According to CCSD(T)//ωB97X-D3(BJ), the gas-phase ion-pair formation e⁻ + Ta(O)H → TaH⁺ + O⁻ + e⁻ (remark: not checked against measurements; a ground state's spin is unsure) has a 0 K thermochemical threshold energy of 13.92 eV.

At the DD-PBE0 on HSE06 geometries level, Re in an interstitial position (Re_i) in silicon (charge 0, spin 1/2, about D2 symmetry, nucleus: Si with 4 Si at 2.35 to 2.39 Å and 1 Re at 2.72 Å, 2.72 Å from the atom with the most spin, mean of 2 alike, the lower in isotropic coupling's size of 2 such) (remark: sensitive to the k-mesh) shows a local spin population from Voronoi analysis of 0.008 electrons.

According to rev-vdW-DF2, the surface reaction CH2CC_ads → CH2_ads + C2_ads over Cu(111) has a d(C–C) at the saddle point for the bond being cleaved of 2.35 Å, a magnitude of the TS imaginary frequency with the slab atoms held fixed of 226 cm^-1, a Q_ads^TS (Bader, net) of -1.13 e and a zero-point vibrational energy correction to the forward reaction barrier of -0.09 eV.

According to r2SCAN+rVV10, cation-deficient wurtzite AlN with 2.08% of cation sites vacant to compensate O on 6.25% of anion sites (-2% biaxially strained (0001) film, modeled with a cell of Al47N45O3) has a mean Bader charge on Al atoms of 2.51 e, a mean Bader charge on N atoms of -2.50 e and a mean Bader charge on O atoms of -1.75 e.

At the PBEsol (partly with r2SCAN force constants) + T-matrix and Boltzmann transport level, substitutional Co on the C site (CoC) in 4H-silicon carbide in P63mc, no. 186 (polytype 4H, site C(k), defect charge -1, Co relaxed off-site (akin to interstitial + adjacent vacancy), defect density 1e20 cm^-3, scattering by free carriers excluded, direction-averaged) (remark: the same calculation in r2SCAN missed its lab check on dopants that give free carriers; from a small supercell, whose images affect the defect strongly) shows a κ_lat at 300 K with the defects modeled as pure mass disorder of 220 W/m·K.

At the ωB97M-V//ωB97X-D3(BJ) level, gaseous SiH(NHMe) (name: hydrido(methylamido)silicon) shows a ground-state multiplicity of 1.

According to r2SCAN+rVV10, the reaction O-H* + Sn(tBu)(NMe2)3 → O-Sn(tBu)(NMe2)2* + HNMe2 (first ligand exchange) on hydroxylated (010) surface of β-Ga2O3 with terminal and bridging OH densities of 5.8 and 5.8 nm⁻², respectively (surface cell area 1.37 nm²) (remark: this method missed its lab check on barriers; includes a rearrangement after desorption; other bonds change too) has an overall kinetic barrier for reaction and desorption (largest cumulative climb between any state and a later one) of 0.12 eV.

According to rev-vdW-DF2//r2SCAN+rVV10, the etch reaction CaO(s) + 2 Hacac(g) → Ca(acac)2(g) + H2O(g) of CaO in its bulk form in Fm-3m (remark: only r2SCAN+rVV10 has a lab check's verdict) has an overall reaction energy, normalised to the number of atoms removed of 0.23 eV.

According to harmonic transition-state theory on r2SCAN+rVV10//rev-vdW-DF2, the dissociation of adsorbed MoO2Cl into adsorbed MoOCl and O on Mo/Si-terminated tetragonal MoSi2(110) (remark: the same calculation in rev-vdW-DF2 missed its lab check on barriers) has a log10 of the forward rate constant in s⁻¹ at 200 °C of 10.3, a log10 of the forward rate constant in s⁻¹ at 300 °C of 10.6, a log10 of the forward rate constant in s⁻¹ at 400 °C of 10.8 and a lg(k_rev/s⁻¹) at 300 °C, site-normalised, unit coverages of 6.6.

According to DFT (r2SCAN), an O-vacancy complex with 2 N in place of 2 neighboring O, near the interface between amorphous Al2O3 and the amorphous InGaZn4O7 beneath it (0.1 Å from interface 1 on the amorphous Al2O3 side) (remark: one site in one model; one charge is only metastable; the defect moves or rebonds away from this site; includes a wider rearrangement of the stack; the same calculation in HSE06 missed its lab check) has a +2/+1 trap level above the valence band edge of amorphous InGaZn4O7 of 1.34 eV.

According to DFT (r2SCAN), B in an interstitial position (B_i) in orthorhombic nickel monosilicide in Pnma, no. 62 (remark: not checked against measurements) has a ΔEf relative to the most stable B site (Ni-rich limit set by E_f = 0 for a native defect) of 1.93 eV, a ΔEf relative to the most stable B site (Si-rich limit set by E_f = 0 for a native defect) of 1.07 eV and a formation energy above that of the most favorable B site, for chemical potentials at the middle of their allowed range of 0.87 eV.

According to RPBE//r2SCAN+rVV10, the etch step NF3(g) → 3 F (each on 1 Zr) + N (on 1 N and 2 Zr) (NF3 breaking its N-F bond) on clean ZrN(100) (surface unit cell of 1.36 nm²) (remark: not checked against measurements) has a product energy with respect to the separated reactants of -11.26 eV.

At the rev-vdW-DF2 level, SiH2Br2 adsorbed on Si-terminated Mo3Si(110) (remark: this method missed its lab check on binding energies; some starts fell apart, so it may be short-lived) shows a G_ads (harmonic), 10 Pa, 200 °C of -0.39 eV, a G_ads (harmonic), 10 Pa, 300 °C of -0.13 eV and a G_ads (harmonic), 10 Pa, 400 °C of 0.14 eV.

According to LAK on r2SCAN geometries, an O atom (neighbours Ga at 1.87 Å (which has 4 O), Ga at 1.89 Å (4 O), Zn at 2.10 Å (4 O); 2.52 Å from the defect) at an O vacancy holding one H (charge -1; as H on metal; the missing O was bonded to 2 Ga and 1 Zn; nearest metals Zn at 1.2 Å, Ga at 1.8 Å, Ga at 2.2 Å, Zn at 3.1 Å and Zn at 3.6 Å) in amorphous mixed oxide of indium, gallium and zinc in the atomic proportions 1:3:2 (remark: such values missed their lab check; a learned potential made the glass; metals trap two of the electrons, and in HSE06 such forms are almost never as stable as charge +1; includes a lasting rearrangement of the glass) has a ¹⁷O NMR quadrupolar coupling parameter C_Q of 5.94 MHz and an electric-field-gradient (EFG) asymmetry η of 0.73.

According to scalar-relativistic r2SCAN, the Pt + Pt system (two neutral atoms in free space) (lowest-energy electronic state found) has a HOMO eigenvalue at an interatomic distance of 1.6 Å of -4.74 eV, a HOMO eigenvalue at an interatomic distance of 1.8 Å of -4.98 eV, a HOMO eigenvalue at an interatomic distance of 2 Å of -5.21 eV and a HOMO eigenvalue at an interatomic distance of 2.2 Å of -5.44 eV.

At the ωB97M-V//ωB97X-D3(BJ) level, gaseous nBu⁻ (anion of: butyl radical) (remark: the ion is at best metastable) shows a ground-state multiplicity of 1.

According to ωB97M-V/SMD//B3LYP-D4, the aqueous cleavage of the Sn-O bond of Sn(OH)3-OSi(OH)3 (a cluster model of a silicate of Sn) by HCl (3 further explicit waters, etchant at 1 mol/L, its parts already together, a path on which the metal first binds the new group) (remark: this method missed its lab check; includes the metal's uptake of water; the metal may hold too few waters; forms with a further bridge, which can be much lower, were left out) has a relative free energy of the product complex (PC) at 25 °C, with the sum of the isolated reactants set to zero of -68.6 kJ/mol.

According to DFT (r2SCAN), an O atom (neighbours Zn at 1.95 Å (which has 5 O), Zn at 2.04 Å (5 O), In at 2.15 Å (5 O), In at 2.27 Å (5 O); 2.74 Å from the defect) at interstitial H (charge -1; as H on metal; nearest metals In at 1.8 Å, Zn at 2.2 Å, Zn at 2.5 Å, Zn at 3.2 Å and In at 3.3 Å) in amorphous mixed oxide of indium, gallium and zinc in the atomic proportions 5:1:6 (remark: such values missed their lab check; a learned potential made the glass; usually not the lowest form at this charge) has a ¹⁷O NMR quadrupolar coupling parameter C_Q of -2.38 MHz and an electric-field-gradient (EFG) asymmetry η of 0.41.

According to DD-PBE0, N on O's site in amorphous InGaZnO4 (at an O site originally bonded to Ga at 1.82 Å, In at 2.10 Å, In at 2.11 Å, Fermi level at the conduction band minimum, against ½N2 and ½O2) (remark: a learned potential made the glass; not checked against measurements, and a related check on crystals missed; a single hole may be bound too weakly; one site in one model) has a formation energy in charge state 0 of 4.50 eV.

According to r2SCAN+rVV10, atomic H adsorbed on bare Al(111) (coverage 0.91 per nm²) (remark: some Bader basins are ill defined) has an adsorbate net charge from Bader analysis of -0.99 e.

According to PBE0-D3(BJ), gaseous AlHF2 has an Al-H bond distance, center to ligand of 1.557 Å, an Al-F bond distance, center to ligand of 1.639 Å, an intrinsic atomic orbital charge on the central Al of 1.47 e and a QTAIM atomic charge q(Al) at the central atom of 2.44 e.

At the transition-state theory on rev-vdW-DF2//r2SCAN+rVV10 level, the reaction NH2* + nPrCOOH → C4H7O2* + NH3 (nPrCOOH = butanoic acid) on amorphous Si3N4 with 4.3 NH2 and 4.3 NH per nm² (1.16 nm² cell, gas at 10 Pa) (remark: this method missed its lab check on sticking probabilities; its edge-sharing tetrahedra may be unusually reactive; one patch of a glass that a learned potential made; the slab has a lower form) shows a log10 of the net turnover frequency in s⁻¹ at 150 °C, neglecting competing reactions of -0.6, a log10 of the net turnover frequency in s⁻¹ at 250 °C, neglecting competing reactions of -0.7, a log10 of the net turnover frequency in s⁻¹ at 350 °C, neglecting competing reactions of -0.7 and a log10 of the net turnover frequency in s⁻¹ at 450 °C, neglecting competing reactions of -0.7.

According to DFT (r2SCAN), one N atom replacing one O atom in amorphous In-Ga oxide (In:Ga atomic ratio 3:1) (charge -1, as a nitride ion, with N bonded to Ga at 1.89 Å, Ga at 1.94 Å, In at 2.13 Å, In at 2.18 Å) (remark: a learned potential made the glass) has a highest defect-mode frequency in the harmonic, fixed-host approximation of 723 cm^-1 and a net Bader charge of that nitrogen atom of -1.58 e.

According to r2SCAN+rVV10, a short-circuited SrRuO3/BaTiO3/SrRuO3 (001) capacitor with a tetragonal P4mm film and SrO-terminated electrodes (17 cation planes thick, ending in TiO2, cubic perovskite SrRuO3 strained to fit the film, abrupt single-domain model, with Al in place of all the outermost cations at its top interface, polarized toward the top interface, planes counted from the interface that the polarization points away from) (remark: not checked against measurements) has a layer-resolved out-of-plane cation–anion polar shift (cation layer 1) of 0.14 Å, a layer-resolved out-of-plane cation–anion polar shift (cation layer 2) of 0.13 Å, a layer-resolved out-of-plane cation–anion polar shift (cation layer 3) of 0.14 Å, a layer-resolved out-of-plane cation–anion polar shift (cation layer 4) of 0.13 Å, a layer-resolved out-of-plane cation–anion polar shift (cation layer 5) of 0.14 Å and a layer-resolved out-of-plane cation–anion polar shift (cation layer 6) of 0.13 Å.